First-principles data

SrPtCuGa2 in P4/nmm by HSE (remark: doubtful: it includes the strain energy of another functional's geometry) => formation energy -0.6 eV/atom